Computed values

## Sr2LaTa3O11 [Immm, #71]
r²SCAN results
bulk modulus B: 134 GPa